Task: estimate the r2SCAN+rVV10 with HSE06 band edges result for a Pt (111) contact on hexagonal BN (0001) (remark: this method failed a lab check: a barrier's change between two metals on one substrate).
Answer: Schottky barrier height for electrons 3.75 eV and Schottky barrier height for holes 1.77 eV

Q: What does r2SCAN with HSE06 band edges give for TiRh3 on top of AlN (000-1) (remark: this method failed its lab check)?
A: The Schottky barrier height for electrons is 3.09 eV and the Schottky barrier height for holes is 2.52 eV.